Simulation summary

r²SCAN on HSE06 geometries predicts that Hᵢ in alpha-quartz SiO₂ (charge 0, spin 1/2, about C2 symmetry, nucleus: O with 2 Si at 1.61 Å, 2.72 Å from the atom with the most spin, mean of 2 alike) (remark: this charge is never the stable one) has an oxygen-17 quadrupole coupling constant (QCC) of -5.24 MHz and a local spin population from Voronoi analysis of 0.009 electrons.
r²SCAN on HSE06 geometries predicts that the (F_{O} + Al_{Hf}) complex in monoclinic HfO₂ (P2₁/c, No. 14) (charge +1, spin 1/2, on the O site with 3 Hf at a mean 2.08 Å, about C1 symmetry, nucleus: O with 3 Hf at 2.05 to 2.15 Å, 2.67 Å from the atom with the most spin) (remark: a lower, rearranged state exists; the sign means little, as η is near 1) has an oxygen-17 quadrupole coupling constant (QCC) of 0.72 MHz.